Simulation summary

Task: estimate the r2SCAN+U result for CsFeF4 (Pmma).
Answer: gap slope with pressure -15.0 meV/GPa, calculated gap slope with log volume 0.70 eV, calculated least direct gap slope with log volume 0.70 eV, log moment slope with log volume 0.02 and hydrostatic bulk modulus 46.4 GPa

Q: What does r2SCAN+rVV10 give for B2 muriate of potash (Pm-3m)?
A: The gap slope with pressure is 204 meV/GPa, the calculated gap slope with log volume is -5.15 eV, the calculated least direct gap slope with log volume is -5.32 eV and the hydrostatic bulk modulus is 25.3 GPa.
As measured, it has a bulk modulus of 22.2 GPa (CsCl structure, high-pressure phase, equation-of-state fit extrapolated to zero pressure, high-pressure X-ray diffraction).